We ran rev-vdW-DF2 on Pd6Se (R-3m) (on the lattice of Pd6Te) and found that its average DOS within approximately ±0.2 eV of the Fermi level is 0.831 states/eV per atom.